crystal	space group	method	result
Rb2KCaBr5	Immm	r2SCAN+rVV10	hole effective mass along the b axis 0.62 m0; effective hole mass along the crystallographic c axis 43 m0
UHICl	R3m	r2SCAN+rVV10	effective mass of holes in the a–b plane 20 m0
ZnNiF4	Cmmm	r2SCAN+U	hole effective mass along the b axis 1.7 m0; effective hole mass along the crystallographic c axis 2.2 m0; a-axis hole effective mass 2.6 m0
K3MnF6	P21/c	r2SCAN+U	hole eff. mass (2° from ab-plane normal) 3.5 m0
Cs₂ThF₆	Immm	r2SCAN	a-axis hole effective mass 3.7 m0; hole effective mass along the b axis 9.6 m0
KCeGeSe₄	P2₁	r2SCAN+rVV10	hole effective mass along the b axis 26 m0
BaCdAs2O7	P-1	r2SCAN	hole band mass in a direction inclined at 5° to [100] 1.0 m0; hole eff. mass (5° from ab-plane normal) 12 m0; effective mass of holes at 7° to the b-axis 23 m0
Sr₂PtO₄	I4₁/acd	r2SCAN	effective mass of holes in the a–b plane 1.4 m0; effective hole mass along the crystallographic c axis 48 m0